Computed values

| Formula | Symmetry | Case | Theory | Density of states N(E) averaged over approximately EF ± 0.4 eV [states/eV per atom] |
|---|---|---|---|---|
| YZrHCl | R3m | - | DFT-PBEsol | 0.887 |
| Ca2Cu2AsSb | P-6m2 | neutral V_Cu center (next to 3 As), calculated in a cell of 24 atoms | hybrid DFT (HSE06) | 0.119 |
| Hf2TiGe2 | P4/mbm | neutral N_i center, calculated in a cell of 30 atoms | r2SCAN+SOC | 0.563 |
| BaAu | Pnma | Zn_Au center, 1 in every 16 substituted | DFT (r2SCAN) | 0.662 |
| Ag3In | P63/mmc | Pb_In center, 1 in every 6 substituted | DFT (r2SCAN) | 0.304 |
| Cr3Si-type Mo3Pt | - | - | MS-B86bl | 1.010 |
| LaCu2Ga3 | P6/mmm | neutral V_Cu center, calculated in a cell of 36 atoms | DFT (r2SCAN) | 0.318 |
| Pd3Bi3Sb | R-3 | Pb substituting for Bi, 1 in 12 | SCAN+rVV10 | 0.452 |